Computed values

wurtzite GaN in P63mc, Ru on Ga's site, charge +2, spin 1/2, about Cs symmetry, nucleus: Ga with 4 N at 1.92 to 2.03 Å, 3.2 Å from the atom with the most spin, mean of 2 alike / DD-PBE0 on HSE06 geometries / quadrupole coupling eQVzz/h of ⁶⁹Ga: 27.5 MHz / net spin on the atom (in its Voronoi cell): 0.003 electrons
β-Ga2O3 in C2/m, Li on Ga's site next to a vacancy of O, charge -1, spin 1/2, on the O site with 3 Ga at a mean 1.91 Å and the Ga site with 6 O at a mean 2.00 Å, about C1 symmetry, nucleus: Ga with 3 O at 1.85 to 1.90 Å, with the most spin / r²SCAN on HSE06 geometries (remark: this charge is never the stable one) / quadrupole coupling eQVzz/h of ⁶⁹Ga: -11.0 MHz / net spin on the atom (in its Voronoi cell): 0.513 electrons